Calculated properties

Calculations on the model's only N atom bonded to five Ti and one Si in the electrode in a stack of TiN(001)/a-SiO₂/TiN(001) stack with 1.7 extra O atoms per nm² with PBEsol on r²SCAN geometries (remark: atoms' shifts narrowly missed their lab check; one small model of the interface) yield a N 1s binding-energy shift without final-state screening, taking the mean line inside the electrode as zero of -0.26 eV.